formula & system & functional & remark & E$_{slab}$+ads − E$_{slab}$ − E$_{ads}$,free [eV] \\
\hline
HCl on the (0001) face of α-quartz SiO$_{2}$ with 9.7 F per nm² & coverage 0.70 per nm², intact & RPA+rSE@PBEsol//r2SCAN+rVV10 & not checked against measurements & -0.18 \\
CO adsorbed on amorphous Al2O3 with 7.2 F per nm² & coverage 0.90 per nm², intact & RPBE-D3//r2SCAN+rVV10 & not checked against measurements; one small patch, and a learned potential made the glass; the surface is metastable, as it has a lower form & -0.52 \\
H$_{2}$S on a-HfO$_{2}$ with 6.7 F per nm² & coverage 0.84 per nm², intact & rev-vdW-DF2//r2SCAN+rVV10 & not checked against measurements; one small patch, and a learned potential made the glass; the surface is metastable, as it has a lower form & -0.77 \\
CoCp2 adsorbed on bare Si(100), with buckled dimers (p(2×2)) & coverage 0.85 per nm², intact & HSE06-D3//r2SCAN+rVV10 & the same calculation in r2SCAN+rVV10 missed its lab check; partly dissociated, with a bond stretched by over 18% & -2.43 \\